Compound  System  Functional  Remark  Energy of the transition state with respect to the neutral site plus free HCl [eV]
ordinary near-interface As–As bond in Al$_2$O$_3$/In$_{0.5}$Ga$_{0.5}$As(001) (As-terminated substrate)  1.2 Å into the In0.5Ga0.5As from interface 1, the upper As-terminated (001) face of In0.5Ga0.5As against Al2O3, total charge 0, reaction: among the atoms of As-As + HCl, a step that breaks As-As and As-H and forms As-As and As-H  DFT-HSE06  one path at one site in one model; a more direct path may be much lower; not checked against measurements  1.06